Simulation summary

orthorhombic ordered In0.5Al0.5N (Pmc21), biaxially strained by +1.6% in the (001) plane by DFT-PBE → lattice parameter a 3.375 Å, b-axis length 5.909 Å, cell parameter along the c axis 5.373 Å, D_calc 5.263 g/cm^3, average nearest-neighbor distance 1.986 Å, min. Al–1NN distance 1.904 Å
monoclinic Ga2Al2PAs3 (Cm), +2% uniaxial deformation along [100] by DFT-PBEsol → lattice parameter a 13.43 Å, b-axis length 3.964 Å, cell parameter along the c axis 6.843 Å, D_calc 4.165 g/cm^3, average nearest-neighbor distance 2.418 Å, min. P–1NN distance 2.384 Å
trigonal Ge2SbGaTe5 (P3m1) by rev-vdW-DF2 → lattice parameter a 4.195 Å, cell parameter along the c axis 16.72 Å, D_calc 6.351 g/cm^3, average nearest-neighbor distance 2.927 Å, min. Te–1NN distance 2.787 Å, longest Te–neighbour distance in the first coordination sphere 3.189 Å
trigonal In2AlP2As (P3m1) by DFT-PBE → lattice parameter a 4.161 Å, cell parameter along the c axis 10.18 Å, D_calc 4.282 g/cm^3, average nearest-neighbor distance 2.493 Å, min. Al–1NN distance 2.374 Å, longest Al–neighbour distance in the first coordination sphere 2.523 Å
tetragonal BaCaHf2O6 (P4/mmm), pressure: 10 GPa by DFT-r2SCAN → lattice parameter a 4.048 Å, cell parameter along the c axis 8.090 Å, D_calc 7.897 g/cm^3, average nearest-neighbor distance 2.177 Å, Hf-site bond length averaged over the 6 nearest neighbours 2.024 Å
rhombohedral GeSc2Se2Te2 (R3m) by rVV10 → lattice parameter a 3.991 Å, cell parameter along the c axis 41.42 Å, D_calc 5.020 g/cm^3, average nearest-neighbor distance 2.775 Å, min. Ge–1NN distance 2.777 Å, longest Ge–neighbour distance in the first coordination sphere 2.777 Å
orthorhombic MgSnO2 (Imma) by r²SCAN+D3(BJ) → lattice parameter a 5.461 Å, b-axis length 5.524 Å, cell parameter along the c axis 8.635 Å, D_calc 4.462 g/cm^3, average nearest-neighbor distance 2.040 Å
FeSe (P63/mmc), +1.5% uniaxial strain along [1-100] by DFT-PBEsol → lattice parameter a 3.764 Å, cell parameter along the c axis 4.894 Å, D_calc 7.542 g/cm^3, average nearest-neighbor distance 2.461 Å, min. Fe–1NN distance 2.447 Å, longest Fe–neighbour distance in the first coordination sphere 2.499 Å [measured: unstrained FeSe (NiAs type, P63/mmc): a = 3.61, c = 5.87 Å (composition may deviate from nominal); unstrained FeSe (hexagonal, P63/mmc): density = 6.7 g/cm³ (298 K)]
tetragonal CuSn3O4 (P4mm), pressure: 1.5 GPa by r²SCAN+rVV10 → lattice parameter a 3.790 Å, cell parameter along the c axis 8.699 Å, D_calc 6.427 g/cm^3, average nearest-neighbor distance 2.108 Å, min. O–1NN distance 1.931 Å, longest O–neighbour distance in the first coordination sphere 2.227 Å
tetragonal SrAl2ZrO6 (P4/mmm) by DFT-r2SCAN → lattice parameter a 3.684 Å, cell parameter along the c axis 7.377 Å, D_calc 5.453 g/cm^3, average nearest-neighbor distance 1.979 Å
orthorhombic CaTmMn2O6 (Pmc21) by PBE+U → lattice parameter a 7.548 Å, b-axis length 5.304 Å, cell parameter along the c axis 5.540 Å
tetragonal Cu2NiF6 (P42/mnm) by PBE+U → lattice parameter a 4.731 Å, cell parameter along the c axis 9.402 Å
tetragonal MgMn3Te4 (P-4m2) by DFT-PBEsol → lattice parameter a 4.390 Å, cell parameter along the c axis 12.47 Å, D_calc 4.833 g/cm^3, average nearest-neighbor distance 2.678 Å
CdSn2O5 (Cmcm), -3% biaxial strain in the (001) plane by DFT-PBE → lattice parameter a 3.860 Å, b-axis length 10.53 Å, cell parameter along the c axis 11.16 Å, D_calc 6.292 g/cm^3, average nearest-neighbor distance 2.043 Å, min. Cd–1NN distance 2.147 Å
rhombohedral MoSTe (R3m), pressure: 1 GPa by PBE+D3(BJ) → lattice parameter a 3.313 Å, cell parameter along the c axis 18.73 Å, D_calc 7.150 g/cm^3, average nearest-neighbor distance 2.511 Å, min. S–1NN distance 2.411 Å, longest S–neighbour distance in the first coordination sphere 2.411 Å
trigonal TaSiC2 (P3m1), biaxially strained by +3% in the (0001) plane by DFT-PBE → lattice parameter a 3.317 Å, cell parameter along the c axis 5.455 Å, D_calc 7.446 g/cm^3, average nearest-neighbor distance 1.987 Å, min. Ta–1NN distance 2.080 Å, longest Ta–neighbour distance in the first coordination sphere 2.168 Å